DFT results

## Al₃Zr(111) (AuCu3 structure type) with 1 O_ads per cell, A = 116 Å² per surface cell
LAK + Boltzmann transport results
remark: the same calculation in r2SCAN missed its lab check on pure metals; a wider cell would probably scatter more
diffuseness 1 - p of electron scattering (share of drift momentum lost, 0 if specular): 0.530
added resistivity times thickness per surface of a thick film: 9.32 μΩ cm nm
diffuse-scattering cross-section per defect: 4.7 Å²
rise in resistivity times thickness over the clean surface's, scaled to one defect per nm²: 0.83 μΩ cm nm

## gas-phase reaction RhCl(cod) → Rh(cod) + Cl, cod: 1,5-cyclooctadiene
a collision-limit estimate on r2SCAN-D4//PBE0-D3(BJ) results
remark: not checked against measurements
log10 of an upper bound on the high-pressure rate constant in s⁻¹ (200 °C): -28.5
log10 of an upper bound on the high-pressure rate constant in s⁻¹ (300 °C): -20.6
log10 of an upper bound on the high-pressure rate constant in s⁻¹ (400 °C): -15.0

## gaseous TiCp(OH)2⁻, triplet, anion of: (cyclopentadienyl)dihydroxotitanium
r2SCAN-D4//ωB97X-D3(BJ) results
remark: the singlet is spin-contaminated, so the true gap may differ much; a ground state's spin is unsure
electronic energy of the singlet relative to the triplet: 0.10 eV

## free-standing (011) slab of polar orthorhombic (Pca21) ZrO₂ with 6 cation layers, polar axis: c, cell area: 38 Å², adsorbed H₂O: 3 per face, H⁺ moved from positive to negative face: 1
r2SCAN+rVV10 results
remark: not checked against measurements
effective coordination number in cation layer 1 (counted from the polarization's positive face): 6.3
effective coordination number in cation layer 2 (counted from the polarization's positive face): 6.9
effective coordination number in cation layer 3 (counted from the polarization's positive face): 6.8
effective coordination number in cation layer 4 (counted from the polarization's positive face): 6.7
effective coordination number in cation layer 5 (counted from the polarization's positive face): 6.7
effective coordination number in cation layer 6 (counted from the polarization's positive face): 6.4

## silicon-rich hydrogenated amorphous silicon nitride (SiN:H) with 13% H (modelled as Si52N56H16), reaction Si-N + HF → Si-F + H-N of one molecule with one Si-N bond, at one 1.75 Å bond picked as typical, with the attacked Si bonded to 4 N, and the leaving N to 3 Si at angles of 118° and 127° to the bond
r2SCAN on r2SCAN+rVV10 geometries results
remark: barely checked against measurements; the glass is a bond-switching model; probably about 0.2 eV too low, to judge by coupled cluster on molecules; the attacked bond doesn't fully break; a higher saddle may lie on the way
transition-state energy (relative to the free gas and the empty glass): 1.18 eV
activation barrier (from the molecule's lowest state beside the bond): 1.64 eV

## clean (0001) face of Al₂O₃ in the alpha phase, surface Al atom (bonded to 3 O, and to F of the adsorbate; 0.6 Å above the adsorbate-free surface's top heavy atom) beside intact adsorbed WF6, coverage 0.73 × 10¹⁴ cm⁻²
r2SCAN+rVV10 results
remark: partly dissociated, with a bond stretched by over 18%; at best metastable, as a reacted form is lower; a bond of the surface opens
shortest bond length Al-O: 1.70 Å
longest bond length Al-O: 1.89 Å
bond length Al-F (to the adsorbate): 1.75 Å

## Si₄O₅N₂ in the amorphous state, reaction Si-N + NH3 → Si-NH2 + H-N of one molecule with one Si-N bond, TS for attack on Si at one typical site: 1.71 Å bond, Si with 4 N neighbors, leaving N with 3 Si neighbors, angles to the bond 113° and 129°
r2SCAN+rVV10 results
remark: a learned potential made the glass; other bonds change too; the attacked bond doesn't fully break
Bader charge of the attacked Si: 3.08 e
Bader charge of the leaving N: -2.13 e
Bader charge of the molecule's N: -1.57 e
Bader charge of the transferred H: 0.53 e

## amorphous Ga-Zn-O with Ga:Zn = 1:5, Zn atom (bonded to 4 O; 2.22 Å from the defect) at an O vacancy (charge +2; the missing O was bonded to 1 Ga and 3 Zn; nearest metals Zn at 2.1 Å, Zn at 2.2 Å, Zn at 2.3 Å, Ga at 2.4 Å and Zn at 3.5 Å)
LAK on r2SCAN geometries results
remark: such values missed their lab check; a learned potential made the glass; includes a lasting rearrangement of the glass
quadrupole coupling C_Q of ⁶⁷Zn: 34.6 MHz